DFT results

Compound; Space group; System; Functional; Remark; Density of electronic states g(E) within roughly 0.2 eV on either side of the Fermi level [states/eV per atom]
Si₅C₃Ge₂; R3m, rhombohedral; under 10 GPa pressure; PBE; doubtful: the k-mesh, or the interpolation on it, may be too coarse; 0.195
InCuF₂Cl₂; P4mm, tetragonal; -; PBE+D3(BJ); -; 0.231